RbSbO2 in C2/c, No. 15 | GGA-PBEsol | Hill shear modulus 14.23 GPa | polycrystalline Young's modulus (Hill) 36.16 GPa | Hill-averaged Poisson ratio 0.271 | polycrystalline P-wave velocity 3.072 km/s | transverse sound velocity vt of the polycrystalline aggregate 1.723 km/s
HfIr2In in I4/mmm | PET-OMAD-S (machine-learned potential) | Hill shear modulus 98.16 GPa | polycrystalline Young's modulus (Hill) 254.9 GPa | c11 301.4 GPa | c12 150.5 GPa | c13 169.7 GPa | c33 316.5 GPa
TiAl7 in P2/m | PET-OMAD-S (machine-learned potential) | Hill shear modulus 48.01 GPa | polycrystalline Young's modulus (Hill) 122.1 GPa | Hill-averaged Poisson ratio 0.272 | polycrystalline P-wave velocity 7.064 km/s | transverse sound velocity vt of the polycrystalline aggregate 3.955 km/s | elastic Debye temperature θD 520.0 K
MgMnSe2 in Cm, No. 8 | PET-OMat-S (machine-learned potential) (remark: not the ground state) | Hill shear modulus 13.52 GPa | polycrystalline Young's modulus (Hill) 36.92 GPa | Hill-averaged Poisson ratio 0.366 | polycrystalline P-wave velocity 4.128 km/s | transverse sound velocity vt of the polycrystalline aggregate 1.900 km/s | elastic Debye temperature θD 214.3 K
ordered LaSe1.5S0.5 in Imm2, No. 44 | GGA-PBEsol | Hill shear modulus 21.40 GPa | polycrystalline Young's modulus (Hill) 55.86 GPa | maximum zone-centre vibrational frequency of the computational cell 394.2 cm-1 | energy of mixing ΔE_mix (reference states: LaSe2 and LaS2, both in space group Immm) 27.85 meV atom⁻¹ | Hill-averaged Poisson ratio 0.305 | polycrystalline P-wave velocity 3.739 km/s
ZrCu6Al in P4/mmm, No. 123 | MACE-MPA-0 (machine-learned potential) | Hill shear modulus 32.84 GPa | polycrystalline Young's modulus (Hill) 90.86 GPa | c11 181.4 GPa | c12 80.35 GPa | c13 126.6 GPa | c33 140.7 GPa
Ga4SnSb2Se in I-42m | SevenNet-l3i5+D3(BJ) (machine-learned potential) | Hill shear modulus 13.11 GPa | polycrystalline Young's modulus (Hill) 36.58 GPa | c11 75.30 GPa | c12 53.66 GPa | c13 49.58 GPa | c33 67.15 GPa
Ta3TiV2N6 in P-6, No. 174 | PET-OMAD-S (machine-learned potential) | Hill shear modulus 162.5 GPa | polycrystalline Young's modulus (Hill) 407.5 GPa | c11 463.8 GPa | c12 214.8 GPa | c13 126.2 GPa | c33 620.3 GPa
ZrWFe2 in P4/mmm, No. 123 | PET-OMat-S (machine-learned potential) | Hill shear modulus 47.52 GPa | polycrystalline Young's modulus (Hill) 131.7 GPa | c11 258.9 GPa | c12 147.5 GPa | c13 168.5 GPa | c33 231.5 GPa
ordered HgGe0.5Si0.5Sb2 in I-4, No. 82 | GGA-PBEsol | Hill shear modulus 21.99 GPa | polycrystalline Young's modulus (Hill) 57.49 GPa | c11 70.45 GPa | c12 39.58 GPa | c13 40.34 GPa | c33 66.57 GPa
ordered Sn0.5Si0.5PbO4 in Cmmm, No. 65 | GGA-PBEsol | Hill shear modulus 67.87 GPa | polycrystalline Young's modulus (Hill) 180.4 GPa | Hill-averaged Poisson ratio 0.329 | polycrystalline P-wave velocity 5.768 km/s | transverse sound velocity vt of the polycrystalline aggregate 2.912 km/s | elastic Debye temperature θD 425.6 K
SrAgF4 in I4/mcm, No. 140 | PET-MAD-S 1.6 (machine-learned potential) | Hill shear modulus 24.94 GPa | polycrystalline Young's modulus (Hill) 66.43 GPa | c11 92.96 GPa | c12 49.13 GPa | c13 50.60 GPa | c33 108.4 GPa
PbGe8C in R3m | PET-OMAD-S (machine-learned potential) | Hill shear modulus 17.24 GPa | polycrystalline Young's modulus (Hill) 47.39 GPa | c11 86.63 GPa | c12 39.31 GPa | c13 58.50 GPa | c33 85.17 GPa
NbIr2Cu in P4/mmm, No. 123 | SevenNet-0 (machine-learned potential) | Hill shear modulus 53.70 GPa | polycrystalline Young's modulus (Hill) 151.0 GPa | c11 321.7 GPa | c12 201.8 GPa | c13 258.1 GPa | c33 386.4 GPa
Ba4Zn3CdSn4 in Imm2 | MACE-MPA-0 (machine-learned potential) | Hill shear modulus 20.07 GPa | polycrystalline Young's modulus (Hill) 49.76 GPa | maximum zone-centre vibrational frequency of the computational cell 166.2 cm-1 | Hill-averaged Poisson ratio 0.240 | polycrystalline P-wave velocity 3.237 km/s | transverse sound velocity vt of the polycrystalline aggregate 1.894 km/s
BaCuZnIn in R3m, No. 160 | PET-OMAD-S (machine-learned potential) | Hill shear modulus 13.69 GPa | polycrystalline Young's modulus (Hill) 37.17 GPa | c11 73.81 GPa | c12 41.11 GPa | c13 25.42 GPa | c33 64.37 GPa